When Ge_Ga (site 3 of 3) in monoclinic AlGaAs2 in #8 (substitution level 1/9) is calculated with SevenNet-0 (machine-learned potential), the substitution energy is 0.8 eV.